Calculated properties

## FeMn4 in I4/m, at 4 GPa
HISS results
remark: doubtful: the run may have ended in a false, metastable or unconverged electronic or spin state
calculated Eg: 0.00 eV

## Ca1 Ge2 Sc1 in Amm2
r2SCAN results
electron-phonon coupling strength λ: 0.467
electron mean free path λ (300 K): 4.350 nm

## HfTi2Pt9 in P-3m1
vdW-DF-C09 results
D(E) averaged from about 0.4 eV below to about 0.4 eV above EF: 0.584 states/eV per atom

## Al1 Ga2 In2 Sb5 in R3m
LDA results
formation energy from the elements: -0.12 eV atom⁻¹

## Al1 In1 N4 Y2 in I4̄
vdW-DF3-opt2 results
calculated min. direct gap: 1.798 eV

## C2 Ge1 S1 Ti4 in P6̄m2, same cell size and shape as Hf₄GeC₂S
HSEsol results
D(E) averaged from about 0.2 eV below to about 0.2 eV above EF: 0.403 states/eV per atom

## SbAlPAs in R3m
r2SCAN results
V/N: 27.0 Å3/atom

## MgCdZn3Se5 in Imm2
HSE06 results
calculated Eg: 2.27 eV

## calcium metavanadate (CaV₂O₆) in C2/m, (001) biaxial strain, ε = -1.5%
r2SCAN results
frequency of the lowest Γ-point optical mode (negative values denote imaginary frequencies): 106.8 cm-1
mean clamped-ion dielectric constant: 3.796
static refractive index n(0) averaged over directions: 1.948

## Mn2 S6 Ta1 in C2/m
HSE06 results
D(E) averaged from about 0.4 eV below to about 0.4 eV above EF: 0.250 states/eV per atom
electron spin polarization in an energy window around EF: 58.72 %
largest local spin magnetic moment μ_spin: 3.526 μ_B

## Ga3 Ti4 in P6/mmm
HSE06 results
formation energy from the elements: -0.47 eV atom⁻¹

## Mg1 Rb1 Sb1 in P4/nmm
r2SCAN results
a: 4.889 Å
length of lattice vector c: 8.570 Å
theoretical density: 3.754 g/cm3
mean distance to the closest neighbouring atom: 3.198 Å
mean interatomic distance between rubidium and its 9 nearest neighbouring atoms: 3.823 Å

## Hg4 Mg1 S1 Te4 in I4̄m2, (001) biaxial strain, ε = +1.5%
HSE06 results
calculated min. direct gap: 0.520 eV
energy relative to the unstrained structure: 1.949 meV atom⁻¹
average in-plane stress (σxx + σyy)/2 (tensile > 0): 0.625 GPa

## Al2 Au5 Zn1 in Cmmm
SevenNet-l3i5 (machine-learned potential) results
remark: doubtful: it relaxed to a cell whose proportions differ from the given one's by over 8%; without LO-TO splitting
highest-frequency Γ mode without LO–TO splitting: 184 cm-1

## In3 Nb1 Te2 in I4/mmm
PBEsol results
remark: without LO-TO splitting
highest-frequency Γ mode without LO–TO splitting: 226 cm-1

## Cd4 S1 Te3 in Pmm2
Stillinger-Weber (force field) results
V/N: 31.5 Å3/atom

## Cs1 Na3 P2 Rb2 in R3̄m
r2SCAN results
frequency of the lowest Γ-point optical mode (negative values denote imaginary frequencies): -30.95 cm-1

## Cd5S4Se in I-4
PBEsol results
V/N: 25.3 Å3/atom

## C1 Si5 in I4̄m2, P = 5 GPa
r2SCAN results
V/N: 15.8 Å3/atom

## Cl3 F1 H2 Na2 in Pm
PBEsol results
mean clamped-ion dielectric constant: 2.358
static refractive index n(0) averaged over directions: 1.536

## Y6AlGaC2 in Fm-3m
HSE12+SOC results
modulus of rigidity (Hill average): 75.43 GPa
E_VRH: 175.2 GPa
C11: 196.4 GPa
C12: 31.20 GPa
C44: 71.00 GPa
highest Gamma-point phonon wavenumber of the calculated cell: 521.7 cm-1

## Fr2 Ga2 O1 P2 in C2/m
HSE06 results
formation energy from the elements: -0.83 eV atom⁻¹

## Ge2 Hg1 O6 Zn1 in R3
GW (G0W0 from r2SCAN) results
calculated Eg: 2.48 eV

## AgRu2 in I4/mcm
PBEsol results
bulk resistivity × MFP, c direction: 11.40 10⁻¹⁶ Ω m²